DFT results

DFT-PBEsol run on ordered Ga0.5Al0.5As (P3m1, #156) finished: incompressibility = 71 GPa
DFT-PBEsol run on K2TaNbO6 (P4/mmm) finished: incompressibility = 197 GPa
DFT (LDA) run on BP (P-6m2) finished: incompressibility = 74 GPa; vs lab value: BP (cubic, F-43m): bulk modulus = 165 GPa
PET-OMAD-S (machine-learned potential) run on Sn9C (Cm) finished: incompressibility = 48 GPa
DFT-PBEsol run on Mg3SSeTe (P3m1, #156) finished: incompressibility = 45 GPa
GFN1-xTB (tight binding) run on wurtzite GaAs (P63mc, #186) finished: incompressibility = 56 GPa; vs lab value: GaAs (zincblende, F-43m): bulk modulus = 74.8 GPa
EAM (force field) run on Co9PtNi2 (P4/mmm, #123) finished: incompressibility = 180 GPa
DFT-PBE run on wurtzite AlSb (P63mc), at 0.5 GPa finished: incompressibility = 52 GPa; vs lab value: AlSb (4-coordinated, F-43m) at ambient pressure: bulk modulus = 57.3 GPa
PBE+D3(BJ) run on Cd2Ti2P3Cl3 (C2/m) finished: incompressibility = 38 GPa
PET-MAD-S 1.6 (machine-learned potential) run on NaMoC3 (Pm-3m, #221), on the lattice of NaMoO3 finished: incompressibility = 248 GPa
DFT-PBE run on hcp Cu (P63/mmc) finished: incompressibility = 138 GPa; vs lab value: Cu (phase not stated): bulk modulus = 140.5 GPa (140 K)
MACE-MPA-0 (machine-learned potential) run on ScGaO3 (R3c, #161), on the lattice of ScAlO3 finished: incompressibility = 247 GPa
PET-OMat-S (machine-learned potential) run on Hf2Ti3B2C3 (Cm, #8) finished: incompressibility = 210 GPa
SevenNet-0 (machine-learned potential) run on CrMoO6 (P4/mmm, #123) finished: incompressibility = 150 GPa
PET-OMat-S (machine-learned potential) run on Pb3CdTe4 (R-3m) finished: incompressibility = 38 GPa
PET-OMat-S (machine-learned potential) run on InB2Sb2As (Imm2, #44) finished: incompressibility = 75 GPa
MACE-MPA-0 (machine-learned potential) run on ordered Sn0.5Si0.5O2 (P21, #4) finished: incompressibility = 31 GPa
PET-OMat-S (machine-learned potential) run on NbW2VSi5 (Cm, #8) finished: incompressibility = 194 GPa
DFT-PBEsol run on LiAuS2 (Pnnm) finished: incompressibility = 43 GPa
EAM (force field) run on TiWCo6 (P4/mmm, #123) finished: incompressibility = 170 GPa
SevenNet-0 (machine-learned potential) run on Zr2MoN3 (P-3m1) finished: incompressibility = 266 GPa
PBE+D3(BJ) run on chloromagnesite (MgCl2) finished: incompressibility = 23 GPa
SevenNet-0 (machine-learned potential) run on SrSnO2S (P4/mmm, #123) finished: incompressibility = 105 GPa
CHGNet 0.3.0 (machine-learned potential) run on Au (Fm-3m, #225) finished: incompressibility = 107 GPa; vs lab value: bulk modulus = 173.2 GPa (298 K, isothermal)